Compound & System & Method & Remark & Impurity segregation energy from substitutional solution in bulk copper, energetically most favourable site (negative if bound) [eV] \\
\hline
Ti at the Σ11 (113)[1-10] symmetric tilt grain boundary in fcc Cu & one solute atom per 0.85 nm² & DFT-r2SCAN & this method missed its lab check & -0.17 \\